Calculated properties

At the DFT (r2SCAN) level, Nb4W2Ge3C3 (C2/c) shows a Fermi-level density of states of 0.46 per eV per atom.
At the DFT (r2SCAN) level, Sr3AuIn3 (C2/m) shows a Fermi-level density of states of 0.62 per eV per atom.
According to DFT (r2SCAN), BaSrCu2Ge2 (P-3m1) has a Fermi-level density of states of 0.83 per eV per atom.
According to DFT (r2SCAN), Ca2CuAu3Ga4 (P-4m2) has a Fermi-level density of states of 0.40 per eV per atom.
According to DFT (r2SCAN), Zr4SnC2 (Cmcm) has a Fermi-level density of states of 0.39 per eV per atom.
According to DFT (r2SCAN), SrAg2Ga3 (Cmcm) has a Fermi-level density of states of 0.21 per eV per atom.
At the r2SCAN+rVV10 level, Y6Bi3As2Te (C2/m) shows a Fermi-level density of states of 0.20 per eV per atom.
According to DFT (r2SCAN), La2PtSn3 (Cm) has a Fermi-level density of states of 0.36 per eV per atom.